The band of the Ir-H stretch of IrH bonded to 9 Ir (one mode per cell) at the reacting site before the step Et* + H* → C2H6 (earlier: C2H6 dissociates at a bond to H) on pristine Ir(111) (supercell cross-section 1.0 nm²) was studied in PBEsol, where its average length of the bonds undergoing the stretching vibration equals 1.599 Å.

The reaction SiH2I2(g) → SiH2I* + I* (dissociative adsorption; SiH2I goes to the Ge rest atom and I to the Ge adatom) at an adatom and the nearest rest atom (bare Ge and bare Ge) on clean Ge(111)-2×2 adatom surface (periodic surface cell, 1.66 nm²) was studied in HSE06-D3(BJ)//r2SCAN+rVV10 (remark: r2SCAN+rVV10 missed its lab check on barriers), where its activation energy from the adsorbed state equals 0.18 eV, its E$_{TS}$ − E(separated reactants) equals -0.64 eV, its ΔE‡_rev equals 1.32 eV and its overall reaction barrier, maximum energy rise from any state to a subsequent state equals 0.18 eV.

an O vacancy with added H near the interface of SiO2 on GaN(1-100) (0.7 Å into the amorphous SiO2 from interface 1) was studied in HISS (remark: one site in one model; the passivant doesn't stay bonded at the defect; its depth differs with its charge; not checked against measurements), where its H binding energy at fixed charge state q = +2 (free-atom reference, positive = bound) equals 3.32 eV.

The band of the rock of CH3 bonded to C (mixed with the skeletal bend at CH bonded to two C and O; the 5th highest in wavenumber of 5 such; 2 modes per cell) at the reacting site after the step O-H* + Hf(OiPr)4 → O-Hf(OiPr)3* + iPrOH on Q³ α-cristobalite SiO$_2$(101) surface (4.9 SiOH nm⁻²) (supercell cross-section 1.6 nm²) was studied in r2SCAN+rVV10 (remark: such values missed their lab check in r2SCAN+rVV10; the product may have lower forms; less sure, as it couples to atoms that were held), where its intensity-weighted harmonic frequency ΣI_iω_i/ΣI_i equals 415 1/cm and its harmonic wavenumber ν̃ of the deuterated analogue (D instead of H) equals 352 1/cm.

the aqueous cleavage of the Si-O bond of Si(OH)2-O in the ring Si(OH)2O(SiH2O)3 (a cluster model of SiO2) by HF2⁻ with NH4⁺ (3 further explicit waters, etchant at 1 mol/L, its parts already together, an alternative to the lowest path found, associative path) was studied in r2SCAN-D4/SMD//B3LYP-D4 (remark: this method missed its lab check), where its Δ‡G at 25 °C (greatest increase from the reactants or any preceding local minimum) equals 45.7 kJ/mol.

a free-standing (101) film of 6 cation layers cut from tetragonal (P42/nmc) Hf0.5Zr0.5O2 (indexed on a 3.6 × 3.6 × 5.2 Å cell, Hf and Zr in alternate planes, bare, doped with 2 Nd for Hf and 1 O vacancy per 45 Å² cell, dopants in the outermost cation layer) was studied in LDA on r2SCAN+rVV10 geometries (remark: not checked against measurements; the doped film is only metastable), where its ΔE$_{sol}$ for host + hexagonal Nd$_2$O$_3$ → Nd-doped host + monoclinic HfO$_2$ equals -1.109 eV per Nd and its ΔE$_{vac}$(doped) − ΔE$_{vac}$(undoped) with ΔE$_{vac}$ taken as dopant-side face minus far face equals -0.30 eV.

The band of the C-H stretch of CH bonded to two C and Rh (the lower in wavenumber of 2 such; one mode per cell) at the reacting site before the step C5H5* + H* → CpH (earlier: CpH dissociates at a bond to H) on pristine Rh(111) (supercell cross-section 1.0 nm²) was studied in PBEsol (remark: such values missed their lab check in r2SCAN+rVV10), where its harmonic frequency equals 3050 1/cm.

Fe migration by the vacancy mechanism in Os [P63/mmc] (on Os's site, paired with a vacancy of Os) was studied in RPBE on r2SCAN geometries, where its magnetic moment of Fe in the lowest-energy state equals 1.98 μB.

Within B2GP-PLYP-D3(BJ)//ωB97X-D3(BJ), the gas-phase dissociative ionization e⁻ + V(NtBu)Cl3 → V(NtBu)Cl2⁺ + Cl + 2 e⁻ (remark: not checked against measurements) is found to have a 0 K thermochemical threshold energy of 12.03 eV.

Within PBEsol, the band of the Si-O stretch of O bonded to Ga and Si (mixed with the scissor of SiH2 bonded to two O; one mode per cell) at the reacting site after the step O-SiH3* + H2O → O-SiH2(OH)* + H2 (earlier: SiH3(NiPr2) binds at O-H and loses NiPr2 as HNiPr2) on amorphous InGaZnO$_4$ surface with 6.9 OH groups per nm² (supercell cross-section 1.2 nm²) (remark: such values missed their lab check in r2SCAN+rVV10; one small patch, and a learned potential made the glass; the product may have lower forms) is found to have a harmonic frequency of 965 1/cm.

Within ωB97M-V/SMD//B3LYP-D4, the intermediate in the aqueous cleavage of the Si-Si bond of SiF3-SiH2BH3⁻ (a cluster model of boron-doped silicon) by water (3 further explicit waters, in pure water, associative path; at this point: adduct) is found to have a Wiberg index of the scissile Si–Si bond to the leaving group of 0.91, an IAO atomic charge at the Si centre of 1.60 e, a leaving Si atom charge (IAO) of 0.24 e and a Wiberg bond order (WBO) of the new silicon–oxygen bond of 0.64.

Pt on Ga's site in zinc-blende GaAs [F-43m] (charge +1) was studied in PBEsol (remark: rough, as its electronic state depends on the k-points; the force constants are rough; sensitive to a small gap between the defect's levels), where its on-site IFC of Pt (softest axis) equals 10.7 eV/Å², its middle eigenvalue of the on-site force-constant matrix of Pt equals 12.3 eV/Å² and its Pt self-force constant along the stiffest principal axis equals 13.7 eV/Å².

Ga migration by the interstitial mechanism in MoSi2 [I4/mmm] was studied in r²SCAN, where its μ(Ga) at the transition state equals 0 μB, its relaxation volume ΔV$_{rel}$ at the transition state equals 22.3 Å^3, its d$_{min}$(Ga-Si) at the TS equals 2.24 Å and its d$_{min}$(Ga-Mo) at the TS equals 2.47 Å.

Ag on Ni's site next to a vacancy of Ni in Ni [Fm-3m] (in the lowest form on its migration path) was studied in RPBE, where its solute local moment equals 0.0 μB and its defect-induced change in total magnetic moment equals -1.6 μB.

An O atom (bonded to 1 In and 2 Ga; 3.14 Å from the defect) at an O vacancy (charge +2; the missing O was bonded to 2 In and 1 Ga; nearest metals Ga at 2.0 Å, In at 2.5 Å, In at 3.0 Å, In at 3.2 Å and Ga at 3.4 Å) in indium gallium oxide (amorphous, 3 In per 1 Ga) was studied in HSE06 on r2SCAN geometries (remark: such values missed their lab check; a learned potential made the glass; includes a lasting rearrangement of the glass), where its ¹⁷O quadrupolar coupling constant C_Q equals 5.41 MHz.

Within r2SCAN+rVV10//rev-vdW-DF2, Al(CH$_3$)$_2$Cl* dissociation into Al(CH$_3$)$_2$* and Cl* on Al-terminated Al$_3$Ta(110) with 5.7 preadsorbed I atoms per nm² (cell cross-section 1.4 nm^2) (remark: the same calculation in rev-vdW-DF2 missed its lab check on clean surfaces' barriers; the layer rearranges into a higher form than its reference, and a lower one may exist; any barrier to entering the layer is left out) is found to have a transition-state energy relative to the gas-phase reactant of -0.39 eV.

Within harmonic transition-state theory on RPBE//rev-vdW-DF2, AlF$_3$(ads) → AlF$_2$(ads) + F(ads) on RuAl(110) with mixed Al/Ru termination is found to have a 200 °C forward rate constant, log10(k/s⁻¹) of 6.3, a 300 °C forward rate constant, log10(k/s⁻¹) of 7.5, a 400 °C forward rate constant, log10(k/s⁻¹) of 8.4, a log10 of the site-normalized backward rate constant in s⁻¹ at unit coverages, 300 °C of 11.3 and a log₁₀ of the surface reaction probability per collision from the gas phase at 300 °C of -0.9.

An O atom (bonded to 4 In; 3.28 Å from the defect) at an O vacancy (charge 0; the missing O was bonded to 3 In; nearest metals In at 1.8 Å, In at 2.0 Å, In at 2.6 Å, In at 3.5 Å and In at 3.8 Å) in amorphous In$_2$O$_3$ (a-In$_2$O$_3$) was studied in r²SCAN (remark: not checked against measurements; a learned potential made the glass; the structure isn't a minimum in HSE06; with the core hole its sign may differ), where its initial-state O 1s core-level shift (CLS) from the mean O binding energy in the defect-free film equals -0.42 eV and its change in the atom's initial-state O 1s binding energy on introducing the defect equals 0.02 eV.

a ZrSe$_2$-supported SnSSe layer (S-Sn-Se bottom to top) in the registry halfway between AbC AcB and AbC BaC (registry given bottom first, anions in caps, strained to a shared lattice constant a) was studied in optB86b-vdW (remark: not checked against measurements; rough, as the gap is nearly or fully closed), where its electrostatic potential difference (vacuum above minus vacuum below) equals 285.6 mV.

Within TASK on r2SCAN geometries, GaSb (F-43m) with a substitutional silicon concentration of 1.1×10²¹ cm⁻³ (6.25% of the gallium sublattice) (periodically repeated neutral impurity, at the pure host's r2SCAN+rVV10 lattice constants, SOC not included) (remark: not checked against measurements; the sampled k-points may miss some valleys) is found to have a Fermi level relative to the conduction band minimum of 0.701 eV.

Re substituting for Ti in tetragonal STO [I4/mcm, No. 140] (charge +2, spin 1/2, about C1 symmetry, nucleus: O with 1 Re at 1.96 Å, 1 Ti at 1.99 Å and 2 Sr at 2.73 to 2.80 Å, 1.96 Å from the atom with the most spin) was studied in DD-PBE0 on HSE06 geometries (remark: some of the distortion may be the host's own), where its ¹⁷O A$_{iso}$ equals -0.96 MHz, its ¹⁷O anisotropic HFCC A$_{aniso}$ (A∥ = A$_{iso}$ + 2A_aniso) equals -8.84 MHz, its ¹⁷O quadrupolar coupling constant C$_Q$ equals -2.90 MHz and its site spin magnetisation (Voronoi-cell integration) equals 0.061 electrons.

Within rev-vdW-DF2, Ni in place of one Ti atom 3.1 Å below the Si/Ti-terminated TiSi(210) surface (axes b < c < a) is found to have a height of Ni relative to the top atomic plane of the clean surface of -2.69 Å, a Ni displacement from the ideal lattice site of 0.47 Å, a minimum Ni–Si interatomic distance of 2.46 Å, a minimum Ni–Ti interatomic distance of 2.68 Å, an AIM atomic charge q_Ni of -0.26 e and a maximum atomic displacement d$_{max}$ in the host of 0.15 Å.

Within r2SCAN+rVV10, a gain peak (mostly the umbrella of CH3 bonded to C) in the infrared difference spectrum (after less before, reacting groups only, field normal to the surface, 20 cm-1 line width) of the step AlMe2(OiPr) → AlMe(OiPr)* + Me* on pristine Ru(0001) (supercell cross-section 1.0 nm²) (remark: not checked against measurements; the product may have lower forms) is found to have a per-cell gain in infrared absorption intensity, given as that of one equally tall line of 7.1 km/mol.

Interstitial He in Ru2Al3 [I4/mmm] (most stable site, He next to 2 Ru) was studied in r²SCAN (remark: rough, from a coarse k-mesh), where its defect relaxation volume equals 9.3 Å^3.